DFT results

formula & symmetry & system & measured & method & remark & magnetization M [μB/atom] \\
\hline
rutile VO2 & P42/mnm & +3% shear strain between [001] and [100] & - & DFT-r2SCAN & - & 0.33 \\
BaSrCaRuO6 & F-43m & - & - & DFT-r2SCAN & not the ground state & 0.20 \\
cubic Ra2LaOsO6 & No. 225 & +3% equibiaxial strain in (001) & - & r2SCAN+rVV10 & - & 0.30 \\
tetragonal ZnV2O4 & No. 141 & ε_biax = +3% in the (100) plane, all other strains zero & - & DFT-r2SCAN & - & 0.00 \\
rhombohedral CsMnF6 & No. 166 & in the unit cell of CsReF6 & - & mTASK & - & 0.25 \\
tetragonal Ti2Fe2Ir2SnAl & No. 115 & - & - & PBEsol+SOC & - & 0.13 \\
hexagonal Mn3Se4 & No. 176 & ferromagnetic (0001) planes stacked antiferromagnetically & - & DFT-r2SCAN & - & 0.00 \\
hcp Ni & - & +0.75% shear deformation between [0001] and [1-100] & unstrained Ni (Fm-3m): saturation moment per atom 0.6 μB (bulk value) & DFT-r2SCAN & - & 0.70 \\
tetragonal Ba3V2O7 & No. 139 & ferromagnetic (100) planes stacked antiferromagnetically & - & DFT-PBEsol & - & 0.00 \\
tetragonal Mn3AuN & No. 115 & -3% equibiaxial strain in (110) & - & DFT-r2SCAN & - & 0.00 \\
UAs2 & P4/nmm & - & - & TASK & - & 0.56 \\
Mn7Fe2O6 & C2/m & on the lattice of Mn7Ga2O6 & - & DFT-PBEsol & - & 1.47 \\